DFT results

Compound  Space group  System  Method  Remark  Result  measured
Pd2AuSn  Fm-3m, #225  -  LDA  doubtful: it includes the strain energy of another functional's geometry  formation energy per atom -0.38 eV per atom  -
Ag3SnF7  Cm, #8  at 4 gigapascals  DD-PBE0  -  computed band gap 3.91 eV  -
Na2NiO2  R-3m  -  HSE06  doubtful: it relaxed to a cell whose proportions differ from the given one's by over 8%  formation energy per atom -1.11 eV per atom  -
ZrTiAu  I4mm, #107  cell parameters taken from ZrTiPd  PBEsol  -  ρλ along the c-axis 18.46 10⁻¹⁶ Ω m²  -
InAl3Sb3As  R3m, #160  -  PBEsol+D3(BJ)  doubtful: it includes the strain energy of another functional's geometry  formation energy per atom -0.05 eV per atom  -
CsCl-type MgSc  -  -  TPSS  -  computed band gap 0.00 eV  -
Ca3Li2Zn2P4  P-3m1, #164  -  LDA  -  effective mass of electrons 0.16 mₑ  -
zinc(II) oxide (ZnO)  -  sheared by +1.8% between the [1-100] and [11-20] axes  Tersoff (force field)  -  strain energy per atom 0.559 meV per atom; τ 0.826 GPa  -
Zn6S5Te  Cm  -1% uniaxial strain along [010]  r2SCAN  without LO-TO splitting  highest optical phonon frequency at Γ 338 cm⁻¹  -
CaAl2Ge2O8  P-3, #147  -  r2SCAN+D3(BJ)-ATM  -  ω_max(Γ) of the simulation cell 1085 cm⁻¹  -
SrAg2P  I-4m2, #119  -  PBEsol  -  formation energy per atom -0.40 eV per atom  -
GaSbSe  Pm, #6  -  rVV10  -  cell volume per atom 30.3 Å³/atom  -
SrAgAsO4  Cmcm, #63  -  SOGGA11  doubtful: it includes the strain energy of another functional's geometry  formation energy per atom -1.30 eV per atom  -
wurtzite zinc sulphide  P63mc, #186  ε = +2.4% along [11-20], all other strain components zero  GLLB-SC  -  computed minimum direct band gap 3.560 eV  unstrained ZnS (2H, P63mc): band gap 3.91 eV (2 K, gap at Gamma)
Au4In7Sn  P-43m  -  AM05  -  cell volume per atom 23.4 Å³/atom  -
W8Hg  I4/mmm, #139  ε = +3.6% along [001], all other strain components zero  PBEsol  -  lowest Γ-point phonon frequency excluding acoustic modes (imaginary reported as negative) 63.23 cm⁻¹  -
Lu4Ir2AgAuC2  I4/mmm, #139  sheared by +2.25% between the [100] and [001] axes  PBEsol  -  lowest Γ-point phonon frequency excluding acoustic modes (imaginary reported as negative) -34.82 cm⁻¹  -
Ti4IrCu  P4/mmm, #123  -  MS0  -  cell volume per atom 15.3 Å³/atom  -
AuInPd  R-3m, #166  -  PBEsol  -  lowest Γ-point phonon frequency excluding acoustic modes (imaginary reported as negative) 30.91 cm⁻¹  -
chalcopyrite zinc germanium arsenide  -  ε = -3% along [100], all other strain components zero  SevenNet-0 (machine-learned potential)  -  lowest Γ-point phonon frequency excluding acoustic modes (imaginary reported as negative) 61.62 cm⁻¹  -
CuGa2PSe2  I-4m2, #119  -  r2SCAN  -  formation energy per atom -0.55 eV per atom  -
Sr3SbBr3  Pm-3m, #221  -  PET-MAD-S 1.6 (machine-learned potential)  -  Voigt–Reuss–Hill shear modulus 20.67 GPa; E_Hill 50.27 GPa; elastic stiffness coefficient c11 72.36 GPa; elastic stiffness coefficient c12 8.05 GPa; elastic stiffness coefficient c44 15.26 GPa; VRH Poisson's ratio 0.216  -
VW  Cmmm, #65  -  SCAN  -  cell volume per atom 14.3 Å³/atom  -
YSc3In2N6  P3m1, #156  -  r2SCAN+D3(BJ)-ATM+SOC  -  cell volume per atom 12.2 Å³/atom  -